{"formula": "CH3CH(CH3)NC(CH3)NC(CH2)CH2 adsorbate on Cu(111)", "xc": "optB88-vdW//rev-vdW-DF2", "remark": "the same calculation in rev-vdW-DF2 missed its lab check", "formation energy (against CH4(g), NH3(g) and H2(g)) [eV]": 7.27}
{"formula": "H adatom on Ni/Si-terminated NiSi(111) at an initial Si adatom coverage of 10.4 nm⁻²", "case": "1.16 nm² surface supercell", "xc": "rev-vdW-DF2", "remark": "this method missed its lab check on clean surfaces", "formation energy (against H2(g)) [eV]": -0.68, "change in adsorption energy from the clean surface (positive if weaker) [eV]": -0.07}
{"formula": "adsorbed HfBr2 on Hf/N-terminated HfN(100)", "xc": "rev-vdW-DF2", "remark": "this method missed its lab check", "formation energy (against Hf(s), HBr(g) and H2(g)) [eV]": -4.29}
{"formula": "substitutional N at the O site in amorphous InGaZnO4", "case": "in place of an O atom that was bonded to Ga at 1.89 and 1.89 Å and In at 2.20 Å, Fermi level at the bottom of the conduction band, with 1/2 N2 and 1/2 O2 as references", "xc": "r2SCAN", "remark": "a learned potential made the glass; not checked against measurements, and a related check on crystals missed; a single hole may be bound too weakly; one site in one model", "formation energy (charge 0) [eV]": 4.44}
{"formula": "oxygen interstitial (O_i) in a-In-Ga-Zn-O with In:Ga:Zn = 2:1:3", "case": "at a site where it rests at charge 0 as a peroxide ion, with O bonded to In at 2.15 Å, In at 2.27 Å, and O bonded to Zn at 1.93 Å, Zn at 2.07 Å, Fermi level at the conduction band minimum, against ½O2", "xc": "HSE06", "remark": "a learned potential made the glass; not checked against measurements, and a related check on crystals missed; one site in one model", "formation energy (charge 0) [eV]": 0.64, "formation energy (charge -2) [eV]": -0.43}
{"formula": "CH3C(CH)(CH3)NH2 adsorbate on Ru(0001)", "xc": "RPBE//rev-vdW-DF2", "remark": "the same calculation in rev-vdW-DF2 missed its lab check", "formation energy (against CH4(g), NH3(g) and H2(g)) [eV]": 3.79}
{"formula": "CH3NHCH2 on Si-terminated CoSi2(111)", "xc": "rev-vdW-DF2", "remark": "this method missed its lab check", "formation energy (against CH4(g), NH3(g) and H2(g)) [eV]": 1.40}
{"formula": "CH3CH(CH3)NCHCH adsorbed on Si-terminated NiSi2(111)", "xc": "r2SCAN+rVV10//rev-vdW-DF2", "remark": "the same calculation in rev-vdW-DF2 missed its lab check", "formation energy (against CH4(g), NH3(g) and H2(g)) [eV]": 4.25}
{"formula": "oxygen vacancy in amorphous indium–gallium–zinc oxide (In:Ga:Zn atomic ratio 5:1:3)", "case": "mean over 3 sites with 4 In around the O site, Fermi level at the conduction band minimum, against ½O2", "xc": "HSE06", "remark": "a learned potential made the glass; not checked against measurements; some of its traps are shallow in r2SCAN, and may ionise in a larger cell", "formation energy (charge 0) [eV]": 3.37}
{"formula": "adsorbed HCO on Al/Co-terminated CoAl(110)", "xc": "optB88-vdW//rev-vdW-DF2", "remark": "the same calculation in rev-vdW-DF2 missed its lab check", "formation energy (against CH4(g), H2O(g) and H2(g)) [eV]": 0.82}
{"formula": "surface-bound CHCHCHCCH on aluminum-terminated θ-CuAl2(001)", "xc": "RPBE//rev-vdW-DF2", "remark": "the same calculation in rev-vdW-DF2 missed its lab check", "formation energy (against CH4(g) and H2(g)) [eV]": 6.70}
{"formula": "Rh(CH3C(O)CHC(CH2)O)(acac)2 adsorbed on Rh(111) precovered with 23.5 B per nm²", "case": "1.57 nm² cell, acac: acetylacetonate", "xc": "optB88-vdW//rev-vdW-DF2", "remark": "the same calculation in rev-vdW-DF2 missed its lab check on clean surfaces; the surface itself rearranges; the layer rearranges into a higher form than its reference, and a lower one may exist; the layer has a lower arrangement that the search missed; the search may have missed a lower arrangement of the layer", "formation energy (against Rh(s), CH4(g), H2O(g) and H2(g)) [eV]": 12.19, "change in adsorption energy from the clean surface (positive if weaker) [eV]": -0.83}